Computed values

1. rhombohedral SnSbSe<sub>3</sub> (space group R-3, #148): optB88-vdW lowest Γ-point phonon frequency excluding acoustic modes (imaginary reported as negative) 40.12 cm^-1